{"compound": "FeRuTiGe", "space_group": "F4̄3m, #216", "method": "TASK", "hole mass (harmonic mean over directions) [m_e]": 0.209}
{"compound": "KRbH₂", "space_group": "R3m, #160", "method": "GGA-PBEsol", "hole mass (harmonic mean over directions) [m_e]": 0.984, "shear modulus (Hill average) [GPa]": 8.90, "Young's modulus (Hill average) [GPa]": 21.83, "elastic constant C11 [GPa]": 25.63, "elastic constant C12 [GPa]": 8.83}